Calculated properties

crystal; space group; system; method; remark; result
cubic PdPtZr₆; Pm-3, #200; Zr_Pd[0], 32-atom cell; BEEF-vdW; -; N(E) within ~0.4 eV of EF 1.212 states/eV per atom
MnRh2In; P4/mmm; Cd substituting for In, under -1% of biaxial strain in the (001) plane, 1 in 8; BEEF-vdW; -; "N(E) within ~0.4 eV of EF 0.651 states/eV per atom; spin polarisation of the electronic states near the Fermi level 62.32 %; net spin magnetic moment per cell 33.9 Bohr magnetons; maximum local spin moment 3.552 Bohr magnetons"
monoclinic AlGaIn₄Sb₆; C2, #5; Tl_In (site 1 of 4), 1 in 12; DFT (r2SCAN); doubtful: the cells may differ in a second way, such as a distortion that only some of them made, so their differences needn't come from the stated change; N(E) within ~0.4 eV of EF 0.379 states/eV per atom
TaTiRu6; Pmm2; -; DFT (r2SCAN); -; N(E) within ~0.4 eV of EF 0.999 states/eV per atom